At the DD-PBE0 on HSE06 geometries level, the complex formed by N on a lattice site and Si on a lattice site in carbon [Fd-3m] (0 charge state, S = 1/2, symmetry close to Cs) shows a net spin on all the C atoms of 0.82 electrons, a net spin on all the N atoms of 0.18 electrons and a net spin on all the Si atoms of 0.00 electrons.
At the LAK on r2SCAN geometries level, an H atom (neighbours Zn at 1.74 Å (which has 3 O), Zn at 1.75 Å (3 O), Zn at 1.91 Å (3 O); nearest O at 2.73 and 2.82 Å) at an O vacancy holding one H (charge +1; as H on metal; the missing O was bonded to 4 Zn; nearest metals Zn at 1.9 Å, Zn at 1.9 Å, Zn at 1.9 Å, Zn at 2.2 Å and Ga at 3.4 Å) in a-In–Ga–Zn–O with cation ratio In:Ga:Zn = 5:1:6 (remark: such values missed their lab check, which had only other elements; a learned potential made the glass) shows a quadrupole coupling C_Q of ²H of -0.044 MHz and a field-gradient asymmetry η of 0.54.
According to ωB97X-D3(BJ), the gas-phase reaction CoCp(CO) + Si(OH)3(Si(OH)3) → Co(Si(OH)3)2Cp(CO) (second reactant: a molecular model of an oxygen vacancy, which is an Si-Si bond; surface modeled: silica) has a Hirshfeld charge on the Co in the first reactant of 0.15 e, a Si-Si distance (reacting bond in the second reactant) of 2.32 Å, a Si-Si Mayer bond order (reacting bond in the second reactant) of 0.88 and a Hirshfeld charge on the Si at the reaction site in the second reactant of 0.42 e.
According to LAK on r2SCAN geometries, an O atom (bonded to 1 In and 2 Ga; 3.72 Å from the defect) at an O vacancy with one H 3.0 Å away (charge -1; as H on metal; the missing O was bonded to 3 Ga; the metals nearest to the vacant site are Ga at 1.4 Å, Ga at 1.7 Å, Ga at 2.2 Å, Ga at 3.5 Å and Ga at 3.5 Å) in amorphous In-Ga oxide (In:Ga = 1:5) (remark: such values missed their lab check; a learned potential made the glass; metals trap two of the electrons, and in HSE06 such forms are almost never as stable as charge +1; includes a lasting rearrangement of the glass) has a quadrupole coupling C_Q of ¹⁷O of 3.82 MHz.